DFT results

osmium monosilicide (No. 221), freestanding [100]-oriented nanowire, 1.52 nm in diameter,, wire stoichiometry Os21Si21, 42 atoms in the 1D unit cell by r2SCAN (remark: this method missed its lab check on elements' work functions) => Φ 4.75 eV
reaction Al(EtCp)I* → Al(EtCp)* + I* on Al-terminated NiAl(100) by r²SCAN+rVV10//rev-vdW-DF2 (remark: this method puts whole depositions too far uphill; an adsorbate's ring lies on the surface, and has nearly left its metal) => reaction energy E_rxn, non-interacting separate adsorbates -0.35 eV
amorphous mixed oxide of indium, gallium and zinc in the atomic proportions 5:1:3, metal atom (of those within 4 Å) whose 1s level changes most at an O vacancy (charge +2) by HSE06 ΔSCF on r²SCAN geometries (remark: not checked against measurements; a learned potential made the glass; without the cell's charged background, about 0.2 eV higher per unit of positive charge; some sites aren't minima in HSE06; some sites include a lasting rearrangement of the glass) => average In 3d binding energy shift for 13 sites occupied by In, with respect to the In average in the defect-free film 0.39 eV, In 3d CLS (min. of 13 In sites, site BE minus average In BE in the defect-free film) -0.05 eV, In 3d BE shift vs. the defect-free film's In mean (highest of 13 sites occupied by In) 1.15 eV
InP (F-43m) with Al replacing 1.56% of the In atoms (3.1×10²⁰ cm⁻³), ordered doping with neutral centers, lattice parameters constrained to undoped r2SCAN+rVV10 values, excluding spin-orbit coupling by r2SCAN (remark: not checked against measurements) => energy shift of the top of the valence band on doping, with the cores of the host atoms lined up -0.010 eV, unfolded spectral weight of the valence band maximum 99 %, Al contribution to the valence band maximum 0.1 %, doping-induced conduction band edge shift (aligned at the host cores) 0.004 eV, retained spectral weight at the conduction band minimum (CBM) 100 %, aluminum character of the conduction band edge 0.4 %
amorphous HfO2 surface with OH at an areal density of 6.7 nm⁻², Cl atom (bonded to Si, and to Hf of the surface; one of 2 alike) of intact adsorbed SiMeCl3, surface coverage 0.84 nm⁻² by HSE06 ΔSCF on r²SCAN+rVV10 geometries (remark: its lab check passed, but had no case like this; one small patch, and a learned potential made the glass; at best metastable, as a reacted form is lower; a bond of the surface opens) => Cl 2p3/2 BE (vs. E_vac of the adsorbate-free surface, one-point calibration to experiment) 203.39 eV
aqueous cleavage of the Si-O bond of Si(OCH3)2(CH=CH2)-OCH3 by acid hydrolysis with H3O⁺, plus 3 explicit H2O, etchant conc. 1 M, proceeding associatively on a path other than the lowest found by PBE0-D3(BJ)/SMD//B3LYP-D4 (remark: this method missed its lab check; probably too high, as the hydronium must stay beside the bond) => effective activation Gibbs energy at 25 °C (maximum rise above the lowest preceding minimum, reactants included) 83.1 kJ/mol
MeOH adsorbed on GaN(10-10), with one F on each top Ga and one H on each top N, coverage 1.01 per nm², intact by r²SCAN+rVV10 => shortest H···O hydrogen-bond distance (surface N-H donor) 2.04 Å, largest change in C–O bond distance upon adsorption 0.014 Å, largest change in O–H bond distance upon adsorption 0.007 Å, largest change in C–H bond distance upon adsorption -0.003 Å
clean AlN(10-10), surface Al atom (bonded to 3 N, and to F of the adsorbate; level with the adsorbate-free surface's top heavy atom; one of 2 alike) beside reacted XeF2 (split into Xe (on Al) and 2 × F (on Al)), surface coverage 1.08 nm⁻² by r²SCAN ΔSCF on r²SCAN+rVV10 geometries (remark: its lab check passed, but had no case like this; other products may be lower) => Al 2p3/2 BE shift from the substrate line (initial-state part only) 0.12 eV
Ge on Si's site near the interface of SiO2 on Si0.5Ge0.5(001) strained to Si, 3.0 Å into the amorphous SiO2 from interface 1, at a site bonded to 4 O, Fermi level at the VBM of Si0.5Ge0.5, against Ge and Si by HSE06 (remark: one site in one model; not checked against measurements) => formation energy, charge state 0 3.75 eV
layered hexagonal (held flat) Zn0.67Mg0.33O with uncompensated vacancies on 4.17% of the O sites, fully relaxed, single Zn32Mg16O46 SQS by LDA (remark: not checked against measurements) => a-axis length 3.381 Å, cell parameter c 4.306 Å
amorphous InGaZnO4 of low density (5.24 g/cm³), nearest metal to an H on metal at an O vacancy holding two H (charge 0) by HSE06 on r²SCAN geometries (remark: such values missed their lab check; a learned potential made the glass; some sites include a lasting rearrangement of the glass) => average absolute value of e²qQ/h (C_Q) for ⁷¹Ga at 9 such sites occupied by gallium 17.5 MHz, ⁷¹Ga nuclear quadrupole coupling constant C_Q (smallest absolute value, 9 sites with Ga in that position) 12.5 MHz, highest gallium-71 quadrupolar coupling magnitude C_Q across 9 sites where the atom is gallium 27.2 MHz, SD (1σ) of absolute ⁷¹Ga C_Q values (9 Ga sites) 5.3 MHz
the reaction Al(N(CH3)2)(dmap)* → Al(dmap)* + N(CH3)2* on Al/Cu-terminated θ-CuAl2(101), dmap: 1-dimethylamino-2-propoxide by harmonic transition-state theory on optB88-vdW//rev-vdW-DF2 (remark: the same calculation in rev-vdW-DF2 missed its lab check on barriers) => decadic logarithm of the forward rate coefficient in s⁻¹ at 200 °C 5.2, decadic logarithm of the forward rate coefficient in s⁻¹ at 300 °C 6.8, decadic logarithm of the forward rate coefficient in s⁻¹ at 400 °C 7.9, log10 of the reverse rate constant in s⁻¹ at 300 °C, per site at unit coverages 7.2